Computed values

Calculations on the reaction Rh(Cp)* → Rh(cyclo[CCHCHCHCH])* + H* on Al/Rh-terminated RhAl(110) precovered with 2.0 Al(CH3) per nm² (1.01 nm² cell) with r2SCAN+rVV10//rev-vdW-DF2 (remark: this method puts whole depositions too far uphill; an adsorbed state may be short-lived) yield a reaction energy for separately adsorbed reactants and products of 0.48 eV.